formula; case; theory; result
aqueous-phase C6H9NO6; "singlet, protonated at amine N and carboxyl O ×2; ligand, in any protonation state: nitrilotriacetate"; ωB97M-V/SMD//B3LYP-D4 with no outer waters; "E(HOMO) -10.055 eV; E(LUMO) (may correspond to a diffuse state) 0.799 eV; implicit solvation energy -207.7 kJ/mol; electric dipole moment 18.08 D"
aqueous-phase [Ge(C2O4)(OH)2(H2O)2]; "octahedral, singlet, ligand bound by 2 carboxyl O; ligand, in any protonation state: oxalate"; ωB97M-V/SMD//B3LYP-D4 with no outer waters; "E(HOMO) -10.462 eV; E(LUMO) (may correspond to a diffuse state) 0.455 eV; implicit solvation energy -249.8 kJ/mol; electric dipole moment 21.72 D"
[AlF6]³⁻ dissolved in water; octahedral, singlet; ωB97M-V/SMD//B3LYP-D4 with no outer waters; "E(HOMO) -10.406 eV; E(LUMO) (may correspond to a diffuse state) 1.109 eV; implicit solvation energy -1957.1 kJ/mol; total dipole moment (COM origin) 0.00 D"
aqueous-phase [Hg(SO4)(H2O)5]; "octahedral, singlet, ligand bound by 1 sulfuryl O; ligand, in any protonation state: sulfate"; ωB97M-V/SMD//B3LYP-D4 with no outer waters; "E(HOMO) -9.899 eV; E(LUMO) (may correspond to a diffuse state) -0.151 eV; implicit solvation energy -321.3 kJ/mol; electric dipole moment 24.57 D"
aqueous-phase [TiCl(OH)(H2O)4]2+; octahedral, singlet; ωB97M-V/SMD//B3LYP-D4 with no outer waters; "E(HOMO) -11.451 eV; E(LUMO) (may correspond to a diffuse state) -1.415 eV; implicit solvation energy -987.7 kJ/mol; total dipole moment (COM origin) 15.44 D"
aqueous [MoF3(OH)2(H2O)]⁻ ion; distorted octahedral, triplet; ωB97M-V/SMD//B3LYP-D4 with no outer waters; "E(HOMO) -7.915 eV; E(LUMO) (may correspond to a diffuse state) 0.496 eV; implicit solvation energy -309.6 kJ/mol; total dipole moment (COM origin) 5.60 D"
[TiF5(OH)]2− in water; octahedral, singlet; ωB97M-V/SMD//B3LYP-D4 with no outer waters; "E(HOMO) -10.530 eV; E(LUMO) (may correspond to a diffuse state) 0.939 eV; implicit solvation energy -870.4 kJ/mol; total dipole moment (COM origin) 2.33 D"
aqueous [NbF6]⁻ ion; octahedral, singlet; ωB97M-V/SMD//B3LYP-D4 with no outer waters; "E(HOMO) -13.325 eV; E(LUMO) (may correspond to a diffuse state) -0.087 eV; implicit solvation energy -189.6 kJ/mol; total dipole moment (COM origin) 0.01 D"
aqueous species VCl2(OH)(H2O)3⁺; octahedral, doublet; ωB97M-V/SMD//B3LYP-D4 with no outer waters; "E(HOMO) -10.555 eV; E(LUMO) (may correspond to a diffuse state) -1.970 eV; implicit solvation energy -329.7 kJ/mol; total dipole moment (COM origin) 4.68 D"
aqueous [Sb(C6H4O2)(OH)2]⁻ ion; "seesaw, singlet, ligand bound by 2 phenolic O; ligand, in any protonation state: catecholate"; ωB97M-V/SMD//B3LYP-D4 with no outer waters; "E(HOMO) -7.450 eV; E(LUMO) (may correspond to a diffuse state) 1.049 eV; implicit solvation energy -241.9 kJ/mol; total dipole moment (COM origin) 3.12 D"
aqueous-phase [FeCl(H2O)5]2+; octahedral, sextet; ωB97M-V/SMD//B3LYP-D4 with no outer waters; "E(HOMO) -11.366 eV; E(LUMO) (may correspond to a diffuse state) -2.360 eV; implicit solvation energy -972.2 kJ/mol; total dipole moment (COM origin) 13.90 D"
aqueous-phase [VCl2(H2O)4]; octahedral, quartet; ωB97M-V/SMD//B3LYP-D4 with no outer waters; "E(HOMO) -7.389 eV; E(LUMO) (may correspond to a diffuse state) 0.478 eV; implicit solvation energy -138.1 kJ/mol; electric dipole moment 4.70 D"
aqueous species Ni(C2H8N2)(OH)(H2O)3⁺; "octahedral, triplet, ligand bound by 2 amine N; ligand, in any protonation state: ethylenediamine"; ωB97M-V/SMD//B3LYP-D4 with no outer waters; "E(HOMO) -9.390 eV; E(LUMO) (may correspond to a diffuse state) 0.641 eV; implicit solvation energy -304.7 kJ/mol; total dipole moment (COM origin) 6.99 D"
aqueous-phase [In(C2H4N4)(OH)(H2O)4]2+; "octahedral, singlet, ligand bound by 1 ring N, protonated at ring N; ligand, in any protonation state: 3-amino-1,2,4-triazole"; ωB97M-V/SMD//B3LYP-D4 with no outer waters; "E(HOMO) -9.188 eV; E(LUMO) (may correspond to a diffuse state) 0.067 eV; implicit solvation energy -860.7 kJ/mol; total dipole moment (COM origin) 5.28 D"
aqueous-phase [Ru(C7H5O2)(H2O)5]2+; "octahedral, doublet, ligand bound by 1 carboxyl O; ligand, in any protonation state: benzoate"; ωB97M-V/SMD//B3LYP-D4 with no outer waters; "E(HOMO) -9.639 eV; E(LUMO) (may correspond to a diffuse state) -1.546 eV; implicit solvation energy -925.9 kJ/mol; total dipole moment (COM origin) 18.38 D"
aqueous species SrCl(H2O)7⁺; square antiprismatic, singlet; ωB97M-V/SMD//B3LYP-D4 with no outer waters; "E(HOMO) -9.801 eV; E(LUMO) (may correspond to a diffuse state) 0.303 eV; implicit solvation energy -369.3 kJ/mol; total dipole moment (COM origin) 15.94 D"